First-principles data

| formula | space group | functional | elastic modulus c11 [GPa] | elastic modulus c12 [GPa] | elastic modulus c13 [GPa] | elastic modulus c22 [GPa] | elastic modulus c23 [GPa] | elastic modulus c33 [GPa] |
|---|---|---|---|---|---|---|---|---|
| Cu2CrF6 | #58 | r²SCAN+U | 45.9 | 24.6 | 54.0 | 82.4 | 44.5 | 139 |